Simulation summary

Crystal; Space group; Case; Method; Remark; Substitution energy [eV]
CaPd6Bi; P4/mmm; Ti atom occupying a Ca lattice site, 1 out of 4; optB88-vdW; doubtful: it includes the strain energy of another functional's geometry; -0.2
Ti5Ge3; P63/mcm; W atom occupying a Ti lattice site (8-fold site), 1 out of 20; AM05; doubtful: it includes the strain energy of another functional's geometry; 1.1